First-principles data

Calculations on the (001) TlCl surface (space group Fm-3m) (19.0 Å thin film) with DFT-PBEsol yield an electron affinity of 2.81 eV.

With DFT (LDA), we obtain for the (100) ordered Si0.5Sn0.5 surface (space group Pmna) (8.3 Å slab, dangling bonds saturated with H) an electron affinity of 3.75 eV.

Calculations on a two-dimensional (2D) nanosheet of Sb4S2SeTe3 (space group Cm) (1 ML) with mTASK (remark: doubtful) yield an electron affinity of 4.56 eV.

Calculations on the (110) surface of AgAlO2 (space group I-42d) (10.5 Å film) with hybrid DFT (HSE06) yield an electron affinity of 4.28 eV.

With HISS+SOC, we obtain for the (010) BaMgSi surface (space group Pnma) (9.5 Å thin film) an electron affinity of 2.44 eV.

With r²SCAN+D3(BJ), we obtain for the (100) Ga5N2P3 surface (space group Imm2) (5.4 Å thin film) an electron affinity of 4.39 eV.

With DFT-PBEsol, we obtain for the (100) CdSn4Se5 surface (space group I4/m) (9.3 Å thin film) an electron affinity of 3.86 eV.

Calculations on the (001) surface of Sr2Pb (space group Pnma) (10.1 Å film) with HISS+SOC (remark: doubtful: the k-points may have missed a band edge, or a crossing of bands) yield an electron affinity of 2.54 eV.

With DFT (r2SCAN), we obtain for the (100) surface of KLi2F3 (space group I4/mmm) (5.6 Å film) an electron affinity of 0.59 eV.

Calculations on the (001) surface of LuPO4 (space group I41/a) (11.0 Å film) with WC yield an electron affinity of 2.07 eV.

With HISS, we obtain for a sheet of NbPo2H (space group R3m) (3 layers) an electron affinity of 3.36 eV.

Calculations on a (11-20) film of Ga4N3P (about 8 Å thick (on the ordered crystal's own axes), with As for the outermost P) with DFT (r2SCAN) yield an electron affinity of 4.20 eV.

Calculations on the (100) matlockite-type BaFI surface (space group P4/nmm) (4.6 Å thin film) with PBEsol+D3 yield an electron affinity of 1.38 eV.

Calculations on the (11-20) InSbSnS surface (space group R3m) (7.1 Å thin film) with r²SCAN+rVV10 yield an electron affinity of 3.99 eV.

Calculations on the (100) In2GaAlTe4 surface (space group I-42m) (16.6 Å thin film) with HISS (remark: doubtful: the cells may differ in a second way, such as a distortion that only some of them made, so their differences needn't come from the stated change) yield an electron affinity of 4.85 eV.

With DFT (LDA), we obtain for the (10-11) surface of Ba2SeH2 (space group P-3m1) (10.4 Å film) an electron affinity of 1.22 eV.

Calculations on the (11-20) ScSH surface (space group P-6m2) (5.2 Å thin film) with DFT-PBEsol yield an electron affinity of 3.69 eV.

Calculations on the (010) ordered Cd0.5Zn0.5S surface (space group Pna21) (11.9 Å thin film) with hybrid DFT (HSE06) yield an electron affinity of 3.69 eV.

With MS-B86bl, we obtain for the (110) Cd2OS surface (space group Cmc21) (10.5 Å thin film) (remark: doubtful: the cells may differ in a second way, such as a distortion that only some of them made, so their differences needn't come from the stated change) an electron affinity of 4.51 eV.

With hybrid DFT (HSE06), we obtain for the (010) surface of SrLaO4 (space group Cm) (8.1 Å film) (remark: doubtful) an electron affinity of 4.76 eV.

With DFT (r2SCAN), we obtain for the (110) NaGaO2 surface (space group I-42d) (7.3 Å thin film) an electron affinity of 3.00 eV.

With DFT-PBEsol, we obtain for a (001)-oriented film of Sr2NF (≈13 Å thick, F → Br substitution at the outermost F sites) an electron affinity of 2.72 eV.

With GAM, we obtain for the (110) Ta2Se3 surface (space group P21/m) (5.9 Å thin film) an electron affinity of 4.06 eV.

With optB88-vdW, we obtain for a two-dimensional (2D) nanosheet of Cu2CrS4 (space group I-42m) (thickness of 3 layers) an electron affinity of 5.25 eV.

With hybrid DFT (HSE06), we obtain for a (001) film of Lu2ZrO5 (about 11 Å thick (on the ordered crystal's own axes)) an electron affinity of 1.08 eV.

With hybrid DFT (HSE06), we obtain for the (100) surface of SrNi2ZnF8 (space group Cmmm) (10.2 Å film) an electron affinity of 4.26 eV.

Calculations on the (010) Sc2Te3 surface (space group C2/m) (12.2 Å thin film) with hybrid DFT (HSE06) yield an electron affinity of 4.05 eV.

Calculations on a two-dimensional (2D) nanosheet of InS with rSCAN yield an electron affinity of 4.50 eV.

With hybrid DFT (HSE06), we obtain for the (11-20) LuCuO2 surface (space group R-3m) (6.8 Å thin film) an electron affinity of 1.71 eV.

Calculations on a sheet of WMoS2Se2 (space group P2/m) (2 layers) with r²SCAN+D3(BJ) yield an electron affinity of 3.69 eV.

Calculations on the (11-20) KCrOsO6 surface (space group P312) (7.6 Å thin film) with DFT-PBEsol (remark: not the ground state) yield an electron affinity of 5.24 eV.

With PBEsol+D3(BJ)+SOC, we obtain for the (100) NaBaAgSnSe4 surface (space group I-4) (7.4 Å thin film) an electron affinity of 3.82 eV.